In$_{2}$TlP$_{3}$ [P3m1], (11-20) slab, 4.2 Å thick film by r2SCAN → calculated smallest direct gap 1.904 eV
strontium dihydride, (111)-oriented film, ~10 Å thick, outermost H replaced by Br by HSE06 → calculated smallest direct gap 4.434 eV
germanium oxide, (101)-oriented film, ~7 Å thick, outermost O replaced by Se by HSE06 → calculated smallest direct gap 1.581 eV
zinc-blende Si$_{0.5}$Ge$_{0.5}$ [F-43m] by PBE0@PBE → calculated smallest direct gap 2.715 eV